Simulation summary

## VPd5 [Cmmm], (010) surface, 22.8 Å film
hybrid DFT (HSE06) results
remark: doubtful: it includes the strain energy of another functional's geometry
specific surface energy: 1.22 J/m2

## V2BaF6 [#162], (10-11) surface, t_film = 14.3 Å
DFT-PBEsol results
remark: not the ground state
specific surface energy: 0.50 J/m2

## RuIr2Si2 [P-3m1], (0001) surface, 10.2 Å film
r2SCAN+SOC results
remark: doubtful: it includes the strain energy of another functional's geometry
specific surface energy: 2.21 J/m2

## Ca2LaRh [Cmcm], (110) surface, 7.5 Å film
r2SCAN+SOC results
remark: doubtful: it includes the strain energy of another functional's geometry
specific surface energy: 0.81 J/m2

## Cu3Ge [#221], (311) surface, t_film = 11.0 Å
hybrid DFT (HSE06) results
remark: doubtful: it includes the strain energy of another functional's geometry
specific surface energy: 1.24 J/m2

## Zn2CdSTe2 [#119], (100) surface, t_film = 6.3 Å
DFT (r2SCAN) results
specific surface energy: 0.32 J/m2

## ZrInSeS [R3m], (11-20) surface, 7.2 Å film
SCAN+rVV10 results
remark: doubtful: it includes the strain energy of another functional's geometry
specific surface energy: 0.69 J/m2

## In5NP3As [#8], (010) surface, t_film = 8.1 Å
DFT (r2SCAN) results
specific surface energy: 0.64 J/m2

## Sn4S5 [#87], (001) surface, t_film = 5.5 Å
DFT (r2SCAN) results
specific surface energy: 0.16 J/m2

## Ga3Fe2 [#164], (0001) surface, t_film = 14.6 Å
DFT (r2SCAN) results
specific surface energy: 1.74 J/m2

## Cu3Ag [#74], (001) surface, t_film = 14.8 Å
EAM (force field) results
specific surface energy: 0.96 J/m2

## MgSc3Fe2 [P4/mmm], (101) surface, 11.9 Å film
HSE12s results
remark: doubtful: it includes the strain energy of another functional's geometry
specific surface energy: -1.02 J/m2

## NiPt5Ge4 [#38], (010) surface, t_film = 3.5 Å
DFT-PBEsol results
specific surface energy: 1.03 J/m2

## Cu3Sr2O5 [#65], (100) surface, t_film = 5.8 Å
MACE-MPA-0 (machine-learned potential) results
specific surface energy: 0.84 J/m2

## Al2RhLa [#63], (110) surface, t_film = 11.8 Å
hybrid DFT (HSE06) results
remark: doubtful: it includes the strain energy of another functional's geometry
specific surface energy: 1.47 J/m2

## AgPt8 [#162], (0001) surface, t_film = 20.4 Å
EAM (force field) results
specific surface energy: 2.31 J/m2